β-Si3N4(0001) with 6.0 NH2 and 6.0 NH per nm², after adding 2.7 HCl per nm², one impact of a neutral 25 eV Ar atom, incident along the normal, on a line that passes 1.67 Å from Cl 1.9 Å above the top and 1.51 Å from H 0.5 Å above the top, slab at 0 K, at the moment of the greatest force on the projectile by r2SCAN+rVV10 on r2SCAN geometries (remark: not checked against measurements; one trajectory, not a mean) => potential energy relative to the slab at rest and the projectile at infinity 8.85 eV
isolated h-BN monolayer, one impact of a neutral 25 eV Ne atom, incident along the normal, aimed at a point 0.1 Å from the highest B atom, on a line that passes 0.10 Å from B at the top and 1.38 Å from N at the top, slab at 0 K, at the moment of the greatest force on the projectile by DFT-r2SCAN (remark: not checked against measurements; one trajectory, not a mean) => potential energy relative to the slab at rest and the projectile at infinity 15.29 eV